Simulation summary

orthorhombic BiLiRb₂ in Cmcm, (001) biaxial strain, ε = +1% by r2SCAN meta-GGA → theoretical min. direct gap 0.890 eV
hexagonal Al₃RhMg₂ in P6₃/mmc by DFT (PBEsol) → average volume per atom 16.6 Å³ per atom
cubic AlIrMnTa in F4̄3m by DFT-LDA → K0 268 GPa
orthorhombic TiSiC₂ in Pmn2₁ by DFT-LDA → theoretical band gap Eg 1.01 eV
chloromagnesite (magnesium dichloride), shear strain of +3.6% between the [11̄00] and [112̄0] directions by r2SCAN+D3(BJ) (remark: without LO-TO splitting) → highest optical phonon frequency at Γ 353 cm^-1
orthorhombic WSi₂C₃ in Imm2, ε_[001] = -0.75%, uniaxial by r2SCAN meta-GGA → longest Si–neighbour distance in the first coordination sphere 1.895 Å, avg. transverse strain εT 0.231 %
rhombohedral Al₂In₃AsSb₄ in R3m, 0.5 GPa by HSE06 hybrid DFT → theoretical band gap Eg 0.34 eV
tetragonal Al₂Os₂NdB in P4/mmm by DFT-LDA → theoretical band gap Eg 0.00 eV